Computed values

crystal & symmetry & case & theory & remark & surface energy per unit area [J m⁻²] \\
\hline
molybdenum phosphide(110) surface & #109 & 5.6 Å slab & DFT (PBEsol) & - & 2.3 \\
Hf$_3$Zr$_3$GaBi$_2$ intermetallic & #189 & (10$\bar{1}$0) surface, 13.2 Å slab & DFT (r2SCAN) & - & 1.5 \\
LuVO$_3$ perovskite(001) surface & - & 7.7 Å slab & CHGNet 0.3.0 (machine-learned potential) & - & 1.0 \\
Mg2STe & I-42d & (110) surface, 10.7 Å film & PET-OMAD-S (machine-learned potential) & - & 0.5 \\
orthorhombic SrSnO3 & Pnma & (001) surface, 8.6 Å film & HSE12s & doubtful: it includes the strain energy of another functional's geometry & 1.4 \\
Rb$_2$HOBr(010) surface & #11 & 8.8 Å slab & DFT (LDA) & doubtful: it includes the strain energy of another functional's geometry & 0.3 \\
sodium peroxide(010) surface & #71 & 14.5 Å slab & DFT (r2SCAN) & - & 0.6 \\
tantalum niobium germanide Ta$_2$NbGe$_2$ & #127 & (100) surface, 3.4 Å slab & DFT (r2SCAN) & - & 2.4 \\
KAgSe & P4/nmm & (100) surface, 4.4 Å film & PBEsol+D3(BJ) & doubtful: it includes the strain energy of another functional's geometry & 0.7 \\
AuCrTe2 & R-3m & (11-20) surface, 7.9 Å film & DFT (r2SCAN) & - & 0.4 \\
Ru$_3$Ni intermetallic & #187 & (11$\bar{2}$0) surface, 5.3 Å slab & DFT (r2SCAN) & doubtful & 3.2 \\
Ta$_{10}$Nb intermetallic & #12 & (001) surface, 21.3 Å slab & SevenNet-l3i5 (machine-learned potential) & - & 2.4 \\
CdHgOSe(100) surface & #29 & 16.7 Å slab & MACE-MPA-0 (machine-learned potential) & - & 0.3 \\
matlockite-type BaFI & P4/nmm & (100) surface, 13.8 Å film & DFT (LDA) & doubtful: it includes the strain energy of another functional's geometry & 0.5 \\
Y$_2$InSn$_2$ intermetallic & #127 & (100) surface, 3.9 Å slab & DFT (LDA) & doubtful: it includes the strain energy of another functional's geometry & 1.1 \\
Ga3Al2P5 & Imm2 & (100) surface, 7.7 Å film & PET-MAD-S 1.6+D3(BJ) (machine-learned potential) & - & 1.1 \\
zirconium chromium nitride Zr$_2$CrN$_3$ & #71 & (010) surface, 6.7 Å slab & hybrid DFT (HSE06) & doubtful: it includes the strain energy of another functional's geometry & 1.2 \\
Ti2Co & I4/mmm & (100) surface, 11.8 Å film & DFT (r2SCAN) & doubtful: it includes the strain energy of another functional's geometry & 2.5 \\
RuSn intermetallic & #221 & (110) surface, 13.6 Å slab & DFT (r2SCAN) & - & 1.0 \\
potassium palladium nickel hydride K$_2$PdNiH$_6$ & #164 & (11$\bar{2}$0) surface, 11.2 Å slab & DFT (LDA) & doubtful: it includes the strain energy of another functional's geometry & 0.4 \\
NiF3 & R-3 & (11-20) surface, 12.0 Å film & HISS & doubtful: it includes the strain energy of another functional's geometry & 0.0 \\
Mg$_3$La$_3$Pt$_2$Pd intermetallic & #189 & (10$\bar{1}$0) surface, 6.6 Å slab & DFT (PBEsol) & - & 1.1 \\
SrCu2SiS4 & I-42m & (100) surface, 12.3 Å film & hybrid DFT (HSE06) & - & 0.4 \\
Zn2STe & R3m & (11-20) surface, 8.1 Å film & Stillinger-Weber (force field) & - & 0.8 \\
hafnium oxide Hf$_4$O & #43 & (110) surface, 14.9 Å slab & hybrid DFT (HSE06) & doubtful: it includes the strain energy of another functional's geometry & 2.3 \\
potassium thallium chloride KTlCl$_2$ & #160 & (11$\bar{2}$0) surface, 10.8 Å slab & DFT (r2SCAN) & - & 0.2 \\
V$_{10}$Mo intermetallic & #12 & (100) surface, 10.6 Å slab & r²SCAN+D3(BJ)-ATM & - & 3.2 \\
NaCl-type silver fluoride(001) surface & - & 12.2 Å slab & rev-vdW-DF2 & doubtful: it includes the strain energy of another functional's geometry & 0.4 \\
calcium vanadium nitride Ca$_3$VN$_3$ & #63 & (001) surface, 7.5 Å slab & MACE-MPA-0 (machine-learned potential) & - & 0.7 \\
In$_5$N$_2$PAs$_2$(11$\bar{2}$0) surface & #160 & 5.9 Å slab & PET-OMAD-S (machine-learned potential) & - & 0.6 \\
Ho$_2$SbO$_2$(101) surface & #139 & 3.6 Å slab & MACE-MPA-0 (machine-learned potential) & - & 0.7 \\
Y2CuAl3 & Cm & (010) surface, 11.1 Å film & r²SCAN+SOC & - & 1.4 \\